DFT (PBEsol) run on Ti (space group P63/mmc), randomly placed interstitial H atoms, 12.0 per 100 lattice sites finished: typical distance from H to the nearest H = 3.17 Å, typical distance from H to the nearest Ti = 2.02 Å, typical distance from Ti to the nearest Ti = 2.81 Å
DFT (PBEsol) run on cubic Rh (space group Fm3̄m), randomly located hydrogen interstitial defects (H_i), concentration of 2.9 per 100 host sites finished: typical distance from H to the nearest H = 4.49 Å, typical distance from H to the nearest Rh = 1.92 Å, typical distance from Rh to the nearest Rh = 2.65 Å
DFT (PBEsol) run on hexagonal Ru (space group P6₃/mmc), randomly located hydrogen interstitial defects (H_i), concentration of 3.1 per 100 host sites finished: typical distance from H to the nearest H = 4.64 Å, typical distance from H to the nearest Ru = 1.92 Å, typical distance from Ru to the nearest Ru = 2.62 Å
DFT (PBEsol) run on cubic Ir (space group Fm3̄m), randomly located hydrogen interstitial defects (H_i), concentration of 12.0 per 100 host sites finished: typical distance from H to the nearest H = 2.70 Å, typical distance from H to the nearest Ir = 1.91 Å, typical distance from Ir to the nearest Ir = 2.68 Å
DFT (PBEsol) run on TaC (space group Fm-3m), randomly placed H atoms on C sites, 12.0 per 100 lattice sites, or 24% of the C sites finished: typical distance from H to the nearest H = 3.01 Å, typical distance from H to the nearest C = 3.01 Å, typical distance from H to the nearest Ta = 2.09 Å, typical distance from C to the nearest C = 3.09 Å, typical distance from C to the nearest Ta = 2.16 Å, typical distance from Ta to the nearest Ta = 3.07 Å
DFT (PBEsol) run on cubic Mo (space group Im3̄m), randomly located hydrogen interstitial defects (H_i), concentration of 12.0 per 100 host sites finished: typical distance from H to the nearest H = 2.92 Å, typical distance from H to the nearest Mo = 1.83 Å, typical distance from Mo to the nearest Mo = 2.66 Å
DFT (PBEsol) run on cubic TaN (space group Fm3̄m), randomly distributed substitutional H on N sites, 12.0 defects per 100 lattice sites, i.e. 24% of the N sublattice (remark: the perfect host distorts too) finished: typical distance from H to the nearest H = 2.98 Å, typical distance from H to the nearest N = 3.03 Å, typical distance from H to the nearest Ta = 2.04 Å, typical distance from N to the nearest N = 2.95 Å, typical distance from N to the nearest Ta = 2.16 Å, typical distance from Ta to the nearest Ta = 2.91 Å
DFT (PBEsol) run on cubic Cu (space group Fm3̄m), randomly located hydrogen interstitial defects (H_i), concentration of 2.9 per 100 host sites finished: typical distance from H to the nearest H = 3.80 Å, typical distance from H to the nearest Cu = 1.81 Å, typical distance from Cu to the nearest Cu = 2.50 Å
DFT (PBEsol) run on tetragonal WSi₂ (space group I4/mmm), randomly located hydrogen interstitial defects (H_i), concentration of 5.8 per 100 host sites finished: typical distance from H to the nearest H = 3.46 Å, typical distance from H to the nearest W = 1.86 Å, typical distance from H to the nearest Si = 1.80 Å, typical distance from W to the nearest W = 3.21 Å, typical distance from W to the nearest Si = 2.56 Å, typical distance from Si to the nearest Si = 2.58 Å
DFT (PBEsol) run on cubic Ta (space group Im3̄m), randomly located hydrogen interstitial defects (H_i), concentration of 6.0 per 100 host sites finished: typical distance from H to the nearest H = 3.95 Å, typical distance from H to the nearest Ta = 1.90 Å, typical distance from Ta to the nearest Ta = 2.81 Å
DFT (PBEsol) run on orthorhombic NiSi (space group Pnma), randomly located hydrogen interstitial defects (H_i), concentration of 3.1 per 100 host sites finished: typical distance from H to the nearest H = 4.05 Å, typical distance from H to the nearest Ni = 1.66 Å, typical distance from H to the nearest Si = 1.94 Å, typical distance from Ni to the nearest Ni = 2.64 Å, typical distance from Ni to the nearest Si = 2.27 Å, typical distance from Si to the nearest Si = 2.65 Å